{"formula": "densified SiO2 glass", "case": "one Xe atom, lowest-energy interstitial site of one cell, centre 2.77 Å from the nearest pristine host atom, shortest contact with the host Xe···O 3.00 Å", "xc": "r2SCAN+rVV10", "remark": "not checked against measurements; the glass is a bond-switching model", "incorporation energy relative to the isolated gas species (negative if bound) [eV]": 0.77, "ZPE correction to the solution energy [eV]": 0.02}
{"formula": "an extra Na atom in hydrogenated amorphous silicon carbide (SiC:H) with 42% H", "case": "charge +1, Fermi level at mid-gap, mean over cells' lowest sites", "xc": "DD-PBE0 on r2SCAN geometries", "remark": "not checked against measurements; the glass is a bond-switching model", "solution energy relative to a free Na atom [eV]": -0.92}
{"formula": "amorphous SiC:H with a hydrogen content of 42 at.% (simulation cell Si40C44H60)", "case": "one CO molecule, lowest-energy interstitial site of one cell, centre 2.08 Å from the nearest pristine host atom, shortest contact with the host C···H 2.01 Å", "xc": "r2SCAN+rVV10", "remark": "not checked against measurements; the glass is a bond-switching model; for the intact gas, which may also react with the glass", "incorporation energy relative to the isolated gas species (negative if bound) [eV]": 0.26, "ZPE correction to the solution energy [eV]": 0.05}
{"formula": "an extra In atom in hydrogenated amorphous silicon nitride (SiN:H) with 20% H", "case": "charge 0, mean over cells' lowest sites", "xc": "HSE06 on r2SCAN geometries", "remark": "not checked against measurements; the glass is a bond-switching model; the guest binds to a flaw of the glass in some cells", "solution energy relative to a free In atom [eV]": -0.20}
{"formula": "interstitial Al in amorphous Si2N2O", "case": "q = +1, E_F = E_g/2 above the VBM, average of the lowest-energy sites of all cells", "xc": "r2SCAN+rVV10 on r2SCAN geometries", "remark": "not checked against measurements; a learned potential made the glass; the guest binds to a flaw of the glass in some cells; the glass settled further in some cells", "solution energy with bulk aluminum as the reference state [eV]": -0.26, "solution energy relative to a free Al atom [eV]": -3.99}
{"formula": "glassy Ta2O5", "case": "one Ar atom, lowest-energy interstitial site of one cell, centre 2.35 Å from the nearest pristine host atom, shortest contact with the host Ar···O 2.63 Å", "xc": "rev-vdW-DF2 on r2SCAN+rVV10 geometries", "remark": "not checked against measurements; a learned potential made the glass", "incorporation energy relative to the isolated gas species (negative if bound) [eV]": 0.79}
{"formula": "hydrogenated amorphous silicon, with 10% H (modelled as H12Si108)", "case": "one H2 molecule, at one cell's lowest site, centred 2.32 Å from the nearest atom of the undisturbed glass, closest contact H to H 2.17 Å", "xc": "PBE0-D3(BJ) on r2SCAN+rVV10 geometries", "remark": "not checked against measurements; a learned potential made the glass", "incorporation energy relative to the isolated gas species (negative if bound) [eV]": -0.13}
{"formula": "an extra Li atom in amorphous InGaZnO4", "case": "charge +1, Fermi level at mid-gap, mean over cells' lowest sites", "xc": "DD-PBE0 on r2SCAN geometries", "remark": "not checked against measurements; a learned potential made the glass", "solution energy relative to a free Li atom [eV]": -5.25}
{"formula": "amorphous Ta3N5", "case": "one H2O molecule, at one cell's lowest site, centred 2.25 Å from the nearest atom of the undisturbed glass, closest contact H to N 1.71 Å", "xc": "r2SCAN+rVV10", "remark": "not checked against measurements; a learned potential made the glass; for the intact gas, which may also react with the glass", "incorporation energy relative to the isolated gas species (negative if bound) [eV]": -0.49, "ZPE correction to the solution energy [eV]": 0.10}
{"formula": "Ni2Si", "sg": "Pnma", "case": "O trapped at a vacancy of Ni, the lowest of the inequivalent Ni sites, O next to 2 Si and 2 Ni, including the vacancy's formation, O taken from O2 gas, removed Ni referred to the pure element", "xc": "r2SCAN+rVV10 on rescaled r2SCAN geometries", "remark": "not checked against measurements", "energy of solution ΔE_sol (ZPE not included) [eV]": 0.11, "zero-point-corrected dissolution energy (zero-point term from r²SCAN) [eV]": 0.14}
{"formula": "TiSi2", "sg": "Fddd", "case": "Pt on Ti's site", "xc": "PBEsol on r2SCAN geometries", "remark": "not checked against measurements", "heat of solution of platinum (references: bulk Pt and bulk Ti) [eV]": 1.20}
{"formula": "porous organosilicate glass (SiCOH) with a CH3:Si ratio of 2:3 (Si27C18O45H54 model)", "case": "one H2O molecule, lowest-energy interstitial site of one cell, centre 2.77 Å from the nearest pristine host atom, shortest contact with the host H···O 2.15 Å", "xc": "r2SCAN+rVV10", "remark": "not checked against measurements; the glass is a bond-switching model", "incorporation energy relative to the isolated gas species (negative if bound) [eV]": -0.46, "ZPE correction to the solution energy [eV]": 0.07}